Calculated properties

YRh3B2 (space group P6/mmm), Cl substituting for B, 1 in 12 by PET-OMat-S (machine-learned potential) => substitution energy 1.7 eV
monoclinic Sc<sub>3</sub>GeTe<sub>2</sub> (space group C2/c), antimony on the germanium site, 1 in 6 by r²SCAN+rVV10 => substitution energy -0.2 eV
monoclinic Sc<sub>2</sub>PdZn<sub>5</sub> (space group P2<sub>1</sub>/m), yttrium on the scandium site (10-fold site), 1 in 8 by PET-OMAD-S (machine-learned potential) => substitution energy 0.2 eV
hexagonal TiS (space group P-6m2), phosphorus on the sulfur site, 1 in 27 by PET-OMAD-S (machine-learned potential) => substitution energy 0.8 eV
MgHgZn2S4 (space group I-42m), In substituting for Hg, 1 in 4 by AM05 (remark: doubtful: it includes the strain energy of another functional's geometry) => substitution energy 0.5 eV
hexagonal Hf<sub>2</sub>Co<sub>12</sub>Si<sub>7</sub> (space group P-6), iridium on the cobalt site (4-fold site), 1 in 24 by r2SCAN => substitution energy -0.5 eV
tetragonal NbCo<sub>2</sub>Al<sub>3</sub> (space group P4/mmm), zinc on the aluminum site (8-fold site), 1 in 12 by r²SCAN+rVV10 => substitution energy 1.1 eV
trigonal Zr<sub>6</sub>RuBi<sub>2</sub> (space group P31m), niobium on the zirconium site (14-fold site), 1 in 18 by r²SCAN+SOC (remark: doubtful: it includes the strain energy of another functional's geometry) => substitution energy 0.6 eV
tilasite (CaMgAsO<sub>4</sub>F), phosphorus on the arsenic site, 1 in 4 by HSE06 => substitution energy -4.0 eV
orthorhombic NbRh (space group Pmma), indium on the niobium site (site 1 of 2), 1 in 12 by r²SCAN+rVV10 (remark: doubtful: it includes the strain energy of another functional's geometry) => substitution energy 0.3 eV
Zr2Pd9Zn (space group P4/mmm), Ta substituting for Zr, 1 in 4 by mBEEF (remark: doubtful: it includes the strain energy of another functional's geometry) => substitution energy 1.3 eV
rhombohedral SrReF<sub>6</sub> (space group R-3), niobium on the rhenium site, 1 in 4 by PET-OMat-S+D3(BJ) (machine-learned potential) (remark: doubtful: it relaxed to a cell whose proportions differ from the given one's by over 8%) => substitution energy -4.3 eV
trigonal SrCaCu<sub>2</sub>As<sub>2</sub> (space group P-3m1), tellurium on the arsenic site, 1 in 8 by r2SCAN => substitution energy 0.7 eV
rhombohedral Sc<sub>2</sub>FeCo<sub>3</sub> (space group R-3m), hafnium on the scandium site, 1 in 8 by r2SCAN => substitution energy 0.0 eV
trigonal CdHgSeTe (space group P3m1), phosphorus on the selenium site (site 1 of 3), 1 in 9 by MACE-MPA-0 (machine-learned potential) => substitution energy 1.1 eV
monoclinic BaGa<sub>2</sub>O<sub>4</sub> (space group Cc), aluminum on the gallium site (site 1 of 2), 1 in 8 by optB88-vdW (remark: doubtful: it includes the strain energy of another functional's geometry) => substitution energy -3.0 eV
triclinic Ta<sub>2</sub>V<sub>2</sub>C<sub>3</sub> (space group P-1), zirconium on the tantalum site, 1 in 10 by PBEsol => substitution energy -0.3 eV
orthorhombic B<sub>3</sub>Si (space group Imma), tin on the silicon site (site 2 of 2), 1 in 8 by rMS-RPBEl => substitution energy 1.1 eV
trigonal Fe<sub>5</sub>Si (space group P-3m1), aluminum on the silicon site, 1 in 6 by r2SCAN (remark: doubtful: it includes the strain energy of another functional's geometry) => substitution energy 0.1 eV
ScIrCoGa (space group F-43m), La substituting for Sc, 1 in 8 by HSE06 => substitution energy 3.1 eV
hexagonal Ti<sub>5</sub>Ge<sub>3</sub> (space group P6<sub>3</sub>/mcm), lead on the germanium site, 1 in 12 by HSE06 => substitution energy 2.2 eV
tetragonal Cd<sub>2</sub>InVAs<sub>4</sub> (space group I-4), tungsten on the vanadium site, 1 in 4 by PBEsol => substitution energy 1.0 eV
Mg3Cd3S4Te2 (space group P3m1), Br substituting for Te (next to 3 Cd and 1 Mg), 1 in 8 by PBEsol (remark: doubtful) => substitution energy -0.2 eV
orthorhombic CdSe (space group Pmmn), phosphorus on the selenium site (site 1 of 2), 1 in 12 by SevenNet-0 (machine-learned potential) => substitution energy 1.1 eV
B2 FeSi, gold on the iron site, 1 in 16 by PBEsol => substitution energy 4.4 eV
L12 TaRh3 (space group Pm-3m), Na substituting for Ta, 1 in 8 by r²SCAN+rVV10 => substitution energy 3.8 eV
rhombohedral HfWTi<sub>2</sub>C<sub>4</sub> (space group R-3m), nitrogen on the carbon site (next to 3 Hf and 3 Ti), 1 in 16 by PET-OMat-S (machine-learned potential) => substitution energy -2.0 eV
tetragonal Ti<sub>2</sub>In<sub>5</sub> (space group P4/mbm), silver on the indium site (site 1 of 2), 1 in 20 by r²SCAN+SOC (remark: doubtful: it includes the strain energy of another functional's geometry) => substitution energy 0.6 eV
ilmenite-type CaSnO<sub>3</sub>, silver on the calcium site, 1 in 8 by PBEsol => substitution energy 7.1 eV
rhombohedral Na<sub>2</sub>AgSbBr<sub>6</sub> (space group R3), iodine on the bromine site (site 1 of 2), 1 in 24 by r2SCAN => substitution energy 0.5 eV
trigonal Y<sub>2</sub>Ge (space group P31m), lead on the germanium site (site 2 of 2), 1 in 9 by r²SCAN+SOC (remark: doubtful: it includes the strain energy of another functional's geometry) => substitution energy 0.4 eV
monoclinic SrCa<sub>2</sub>LaIr (space group P2/m), rhodium on the iridium site, 1 in 6 by BEEF-vdW (remark: doubtful: it includes the strain energy of another functional's geometry) => substitution energy 0.0 eV